Calculations on AlH(Me-amd) adsorbed on the Ru(0001) surface (Me-amd: N,N'-dimethylacetamidinate) with r2SCAN+rVV10//rev-vdW-DF2 (remark: the same calculation in rev-vdW-DF2 missed its lab check) yield a formation energy relative to Al(s), CH4(g), NH3(g) and H2(g) of 1.30 eV.